Li2GeSTe2 in P3m1, no. 156 by PET-OMat-S (machine-learned potential) => elastic modulus C11 51.08 GPa, elastic modulus C12 58.03 GPa, elastic modulus C13 17.98 GPa, elastic modulus C33 57.74 GPa, elastic modulus C44 19.33 GPa
ScPdAg in Cmcm, no. 63 by BLYP => DOS near EF (about ±0.2 eV) 0.532 states/eV per atom
ordered Sc0.5Ga0.5N in R-3m, no. 166, +2% uniaxial strain parallel to [0001] by GGA-PBEsol (remark: without LO-TO splitting) => top zone-centre optical mode 627 1/cm
Nb3TiC2Ge2 in P3m1, no. 156 by vdW-DF2 => formation energy from the elements -0.5 eV atom⁻¹
CaAuAg in Imma by DFT-LDA (remark: doubtful: it includes the strain energy of another functional's geometry) => formation energy from the elements -0.5 eV atom⁻¹
BaSrHfNbO6 in F-43m by HSE (remark: doubtful: it includes the strain energy of another functional's geometry) => formation energy from the elements -3.1 eV atom⁻¹
platinum(II) bromide (PtBr2) in P2_1/c, no. 14 by r²SCAN => formation energy from the elements -0.4 eV atom⁻¹ [experimental value: PtBr2 (phase not stated): formation enthalpy = -82 kJ/mol (298 K)]
In2Ga2AsSb3 in P-4m2 by HSE => formation energy from the elements -0.3 eV atom⁻¹
In2Al5As6Sb in R3m, no. 160, -2.25% biaxial strain parallel to (0001) by r²SCAN (remark: without LO-TO splitting) => top zone-centre optical mode 381 1/cm
Cs2NaInBr2Cl4 in I4/mmm, no. 139 by DFT-LDA => cell volume per atom 29 A^3/atom
CoAgTe4 in P2/m, no. 10, at p = 1 GPa by r²SCAN (remark: without LO-TO splitting) => top zone-centre optical mode 241 1/cm
Y2NbVO8 in I-4 by PET-OMat-S (machine-learned potential) => K0 134 GPa
MoRh2Al in P4/mmm, no. 123 by r²SCAN => volumetric mass density 9.836 g/cm3, avg. NN distance rNN 2.605 angstrom, lattice parameter a 2.825 angstrom, c-axis length 6.956 angstrom, mean distance d_avg of the 14 nearest atoms from the Rh site 2.818 angstrom
BeHgGe2P4 in I-4, no. 82 by HSE => computed lowest direct bandgap 1.861 eV, hole effective mass mh* harmonically averaged over directions 0.223 m0, Hill shear modulus 54.78 GPa, VRH Young's modulus 135.2 GPa, elastic modulus C11 135.7 GPa, elastic modulus C12 57.68 GPa
Tl2AlGaS4 in I-42m by HSE => minimum optical phonon frequency ω_min at the Γ point (imaginary modes negative) -66.26 1/cm
ordered Ga0.5Al0.5N in P-4m2, no. 115 by r²SCAN => minimum optical phonon frequency ω_min at the Γ point (imaginary modes negative) 160.1 1/cm, orientation-averaged phonon thermal conductivity at 300 K 113.6 W/(m K), κL perpendicular to c at 300 K 132.4 W/(m K), c-axis lattice thermal conductivity at 300 K 76.14 W/(m K), mean κ_lat of the monoisotopic crystal at T = 300 K 122.9 W/(m K)